Simulation summary

At the r2SCAN level, Tl3GeTe3 [P-1] shows a r2SCAN gap without SOC of 0.81 eV. At the r2SCAN level, MnPuO4(OH)2 [Cm] shows an average volume per atom of 10.8 Å³ per atom.